Simulation summary

Si(001)-(2×1) surface terminated with hydrogen except at the reaction site, band of the symmetric Si-H stretch of SiH3 bonded to Ge (2 modes per cell) at the reacting site after the step Si2H6(g) → SiH3* + SiH3* (at neighbouring atoms of two dimers in one row (bare Ge and bare Ge)), in-plane cell area of 2.4 nm²
functional: r²SCAN+rVV10
remark: the product may have lower forms
mean length of the bonds involved in the stretch: 1.485 Å
longitudinal Cartesian force constant between the bonded atoms: 16.7 eV/Å²